Computed values

Within PET-OMAD-S (machine-learned potential), hexagonal Sr-Ir-Ga compound SrIr3Ga2 (P6/mmm) (strained +1.12% in shear between [1-100] and [11-20]) is found to have a strain energy of 0.509 meV per atom and a shearing stress (τ) of 0.851 GPa.
orthorhombic Ga4BPAs4 (Imm2) (+2% biaxial strain parallel to (100), zero out-of-plane strain) was studied in PBEsol, where its strain energy equals 9.778 meV per atom and its average in-plane stress (σxx + σyy)/2 (tensile > 0) equals 3.734 GPa.
Within MACE-MPA-0+D3(BJ) (machine-learned potential), trigonal ordered SnW0.5Mo0.5S4 (P3m1) ([1-100] axis strained uniaxially by -1%) is found to have a strain energy of 0.979 meV per atom and a tension-positive uniaxial stress of -1.580 GPa.
Within HSE06, NaBaTiBiO6 (F-43m) (-1% biaxial strain in the (001) plane) is found to have a strain energy of 3.201 meV per atom and an average in-plane stress (σxx + σyy)/2 (tensile > 0) of -3.636 GPa.
Ru2NiAl (Fm-3m) (-0.5% biaxial strain in the (001) plane) was studied in PET-OMat-S (machine-learned potential), where its strain energy equals 0.277 meV per atom and its average in-plane stress (σxx + σyy)/2 (tensile > 0) equals -0.692 GPa.
Within PET-OMAD-S (machine-learned potential), Ba3In2Bi4 (C2/m) (+0.5% uniaxial strain along [001]) is found to have a strain energy of 0.092 meV per atom and a tension-positive uniaxial stress of 0.169 GPa.
tetragonal BiAlPt2ZrHf (I-4) ([001] axis strained uniaxially by +2%) was studied in PET-OMAD-S+D3(BJ) (machine-learned potential), where its strain energy equals 3.805 meV per atom and its tension-positive uniaxial stress equals 2.991 GPa.
Within SevenNet-0 (machine-learned potential), LaWO4 (C2/c) (+2% biaxial strain in the (010) plane, other dimensions held) is found to have a strain energy of 10.33 meV per atom and an average in-plane stress (σxx + σyy)/2 (tensile > 0) of 5.628 GPa.
Within MACE-MPA-0 (machine-learned potential), Sr2AgHgBi2 (P3m1) (+1.5% biaxial strain in the (0001) plane, other dimensions held) is found to have a strain energy of 3.331 meV per atom and an average in-plane stress (σxx + σyy)/2 (tensile > 0) of 1.069 GPa.
Within CHGNet 0.3.0 (machine-learned potential), a sheet of Pb2SSe (-1.6% biaxial strain in its plane) is found to have a strain energy of 2.362 meV per atom and an average in-plane stress σ2D (+ tensile, − compressive) of -0.523 N/m.
Within PET-OMAD-S+D3(BJ) (machine-learned potential), hexagonal Bi2Ge3O9 (P63/m) (-2.4% equibiaxial strain in (11-20)) is found to have a strain energy of 6.710 meV per atom and an average in-plane stress (σxx + σyy)/2 (tensile > 0) of -3.147 GPa.
Within SevenNet-0 (machine-learned potential), hexagonal Fe3Ge (-1.2% equibiaxial strain in (0001)) is found to have a strain energy of 2.968 meV per atom and an average in-plane stress (σxx + σyy)/2 (tensile > 0) of -3.473 GPa.